First-principles data

When an O atom (bonded to 1 In and 2 Ga; 3.29 Å from the defect) at interstitial H (charge +1; as a hydroxyl; nearest metals Zn at 2.2 Å, Ga at 2.4 Å, In at 2.7 Å, Ga at 2.8 Å and In at 2.9 Å) in amorphous InGaZnO4 is calculated with HSE06 on r2SCAN geometries (remark: such values missed their lab check; a learned potential made the glass), the nuclear quadrupole coupling constant C_Q of ¹⁷O is 5.67 MHz.